DFT results

* orthorhombic BaCu₃O₄ in No. 65, (001) slab: r²SCAN adsorption energy of OH calculated with the r²SCAN functional 0.14 eV, adsorption energy of OOH calculated with the r²SCAN functional 3.51 eV, E_ads(OH) − E_ads(OOH) (r2SCAN) -3.376 eV
* triclinic Ag₂₄OsP₇Te₃₂ in No. 1: r2SCAN+rVV10 maximum atomic magnetic moment μ_max 0.33 μB, magnetization 0.00 T, FM stabilisation energy against the most favourable competing order -2 meV per magnetic atom
* orthorhombic Ca₇PbPt₂₄O₄₈ in No. 65: r²SCAN computed VBM–CBM gap 0.00 eV
* CuGeAs2 in I-42d: r²SCAN ρ 5.59 g/cm^3, energy above the convex hull of competing phases 33 meV/atom, E_coh 3.40 eV/atom, electronic density of states at the Fermi level N(EF) 0.52 per eV per atom
* NiPd3S4 in P42/m: r²SCAN shear modulus G 37 GPa, elastic modulus (E) 101 GPa
* hexagonal DyCuSi in No. 194: r²SCAN shear modulus G 63 GPa, elastic modulus (E) 156 GPa
* Rb2SiAs2 in Ibam: DD-RSH-CAM with spin-orbit coupling computed energy by which the lowest direct gap exceeds the band gap with the DD-RSH-CAM functional 0.51 eV
* rhombohedral ScAlCO in No. 166, (01-12) slab: band alignment in G0W0 (on r2SCAN's bands) (remark: about 1.2 eV less on a face of like energy) IP (G0W0) 4.03 eV, electron affinity χ of the lowest-energy surface from G_0W_0 2.49 eV
* monoclinic In₇GaO₁₂ in No. 15: a search for hops corrected in HSE06 (with a learned potential, which alone relaxed some or all structures) (remark: here with no correction for the supercell's size) O vacancy migration barrier along the lowest-energy path (HSE06) 0.99 eV
* rhombohedral MgPd₆Al₈ in No. 148: r²SCAN bulk modulus 132 GPa
* ZrIn in P4/mmm, (101) surface, sites: 1: RPA, on RPBE's structures H adsorption energy (RPA) -0.68 eV
* orthorhombic La₁₁ScIn₂₀O₄₈ in No. 22: HSE computed direct gap Eg^dir 3.63 eV, computed band gap with SOC 3.63 eV, ρ 6.55 g/cm^3, energy above the convex hull of competing phases 54 meV/atom